Calculated properties

CsRbScAgF6 (R3) | r²SCAN | volume: 17.6 Å³ per atom
Au1 Cu1 Mg4 (I422), manganese-for-copper substitution (MnCu), 1 in 4 | r²SCAN (remark: doubtful) | net spin moment of the cell: 3.658 μB